* cubic V2CrFe in Fm-3m: DFT (PBEsol) N(E) within ~0.2 eV of E_F 0.506 states/eV per atom, mean Fermi speed 2.805 10⁵ m/s
* monoclinic Na2HOBr in P2_1/m: SCAN0 calculated band gap 5.96 eV
* MoWSe6 in C2/m: PET-OMAD-S (machine-learned potential) Voigt–Reuss–Hill shear modulus 45.24 GPa, VRH-averaged elastic modulus E 113.0 GPa, highest Gamma-point phonon wavenumber of the calculated cell 264.9 cm^-1, mixing energy relative to WSe3 and MoSe3 in the Im-3 structure 0.362 meV/atom, Hill-averaged Poisson ratio 0.249, isotropic aggregate V_P 4.320 km s⁻¹
* SnZn4Se5 in Imm2: DD-RSH-CAM calculated lowest direct band-gap energy E_dir 1.880 eV